{"formula": "removal of one neutral hydrogen atom from CH3Cl⁺ in vacuum to leave CH2Cl⁺", "xc": "ωB97M-V//ωB97X-D3(BJ)", "remark": "not checked against measurements", "dissociation energy at 0 K [eV]": 1.75}
{"formula": "breakup of the free AgO⁺ molecular ion into atomic silver and O⁺", "xc": "ωB97M-V//ωB97X-D3(BJ)", "remark": "not checked against measurements; unsure, as CCSD(T) disagrees", "dissociation energy at 0 K [eV]": 7.07}
{"formula": "gas-phase elimination of an atomic bromine anion from SiBr3I⁻ to leave SiBr2I", "xc": "ωB97M-V//ωB97X-D3(BJ)", "remark": "not checked against measurements", "dissociation energy at 0 K [eV]": 1.90}
{"formula": "gas-phase dissociation Se(iPr)Cl⁺ → SeCl + iPr⁺", "xc": "ωB97M-V//ωB97X-D3(BJ)", "remark": "not checked against measurements", "dissociation energy at 0 K [eV]": 1.26}
{"formula": "the gas-phase dissociation HiPr-amd⁺ → CH3CHNC(CH3)NHCH(CH3)2 + CH3⁺", "case": "parent molecule: N,N'-diisopropylacetamidine", "xc": "ωB97M-V//ωB97X-D3(BJ)", "remark": "not checked against measurements", "dissociation energy at 0 K [eV]": 5.30}
{"formula": "separation of the isolated, weakly bound cluster anion GeH2(OH2)⁻ into GeH(OH2) and H⁻", "xc": "ωB97M-V//ωB97X-D3(BJ)", "remark": "not checked against measurements", "dissociation energy at 0 K [eV]": 3.17}
{"formula": "the gas-phase dissociation In(NMe2)3⁺ → In(NMe2)2 + NMe2⁺", "xc": "ωB97M-V//ωB97X-D3(BJ)", "remark": "not checked against measurements; a ground state's spin is unsure; the ion is taken intact, though it has a lower isomer", "dissociation energy at 0 K [eV]": 4.14}
{"formula": "gas-phase dissociation CuCp(NH3)⁺ → CuCp⁺ + NH3", "xc": "ωB97M-V//ωB97X-D3(BJ)", "remark": "not checked against measurements", "dissociation energy at 0 K [eV]": 2.19}
{"formula": "the gas-phase dissociation BCl3(py)⁻ → BCl2(py) + Cl⁻", "case": "py: pyridine", "xc": "ωB97M-V//ωB97X-D3(BJ)", "remark": "not checked against measurements", "dissociation energy at 0 K [eV]": 1.50}
{"formula": "gas-phase elimination of an atomic chlorine anion from SF2Cl⁻ to leave SF2", "xc": "ωB97M-V//ωB97X-D3(BJ)", "remark": "not checked against measurements", "dissociation energy at 0 K [eV]": 0.97}
{"formula": "the gas-phase dissociation SiMe4⁺ → SiMe3⁺ + CH3", "xc": "ωB97M-V//ωB97X-D3(BJ)", "remark": "not checked against measurements", "dissociation energy at 0 K [eV]": 0.75}
{"formula": "the gas-phase dissociation ZrCl(OMe)2⁻ → ZrCl(OMe)⁻ + OCH3", "xc": "ωB97M-V//ωB97X-D3(BJ)", "remark": "not checked against measurements", "dissociation energy at 0 K [eV]": 4.65}